DFT results

| Compound | Space group | Case | Functional | Result |
|---|---|---|---|---|
| Rb3NiO2 | - | (100)-oriented film, ca. 9 Å thick | DFT (r2SCAN) | net magnetic moment 0.2 μB/atom |
| tetragonal ordered In0.4Al0.6N | I-4m2 | point defect C_N (site 3 of 3), 1/25 substitution | DFT (r2SCAN) | lattice constant a 3.253 Å; lattice constant c 23.34 Å; mean distance from the doped site to its 4 nearest neighbours 2.083 Å; change in volume per atom 0.544 % |
| orthorhombic Y2TaPt4Ge3 | C222 | - | DFT (PBEsol) | density of states within about 0.4 eV of the Fermi level 0.574 states/eV per atom |
| tetragonal TiIrGa5 | P4/mmm | - | DFT (PBEsol) | density of states within about 0.4 eV of the Fermi level 0.472 states/eV per atom; shear modulus (Hill average) 42.18 GPa; Young's modulus (Hill average) 113.5 GPa; elastic constant C11 196.1 GPa; elastic constant C12 59.55 GPa; elastic constant C13 101.8 GPa |